{"formula": "Zr", "sg": "P6_3/mmc", "case": "B_i center, B2H6/H2 atmosphere at 1 bar per gas, in the absence of compound formation", "xc": "PBEsol on rescaled r2SCAN geometries", "remark": "the same calculation in r2SCAN missed its lab check on heats of solution; beyond the dilute limit, so only a formal value", "log10 of the equilibrium concentration of dissolved B in atoms per host atom at 100 °C": 13.2, "log10 of the equilibrium concentration of dissolved B in atoms per host atom at 400 °C": 9.6, "log10 of the equilibrium concentration of dissolved B in atoms per host atom at 800 °C": 8.1}